Simulation summary

| crystal | symmetry | functional | remark | result |
|---|---|---|---|---|
| HfSnSi2O7 | C2 | r²SCAN | signs depend on the cell's orientation | e14 coefficient -2.61 C m⁻²; e16 coefficient 1.31 C m⁻²; e21 coefficient -0.01 C m⁻²; e22 coefficient -0.20 C m⁻²; e23 coefficient -0.10 C m⁻²; e25 coefficient -0.26 C m⁻² |
| BaMnMoO6 | P312 | r2SCAN+U and HSE06 | signs depend on the cell's orientation | e14 coefficient 0.21 C m⁻²; e22 coefficient -0.08 C m⁻² |
| Bi2MoO6 | Pca21 | r²SCAN | signs depend on the cell's orientation | e15 coefficient 2.63 C m⁻²; e24 coefficient -0.09 C m⁻²; e31 coefficient 1.86 C m⁻²; e32 coefficient 0.98 C m⁻²; e33 coefficient 3.07 C m⁻² |
| MnS3O9 | Cc | r2SCAN+U and HSE06 | signs depend on the cell's orientation | e11 coefficient 0.18 C m⁻²; e12 coefficient 0.14 C m⁻²; e13 coefficient -0.30 C m⁻²; e15 coefficient 0.03 C m⁻²; e24 coefficient -0.09 C m⁻²; e26 coefficient 0.23 C m⁻² |